| Formula | Space group | Theory | Computed bandgap [eV] | experimental value |
|---|---|---|---|---|
| Ba4O3(OH)2 | P-3m1 | DFT-HSE06 | 3.9 | - |
| hexagonal FeInO3 | P63/mmc | DFT-HSE06 | 3.1 | - |
| K2ZnBr4 | P21/m | an optimally tuned hybrid with spin-orbit coupling | 6.9 | - |
| Ruddlesden-Popper Ba2ZrO4 | I4/mmm | DFT-PBEsol | 3.0 | - |
| defect chalcopyrite CdGa2S4 | I-4 | DD-RSH-CAM with spin-orbit coupling | 3.9 | band gap 3.44 eV (defect chalcopyrite, 298 K) |
| FeIrO4 | I41md | DFT-r2SCAN | 0.0 | - |
| PbNi2InO6 | R3 | DFT-r2SCAN | 0.0 | - |
| Tl7S5 | C2/m | DFT-r2SCAN | 0.0 | - |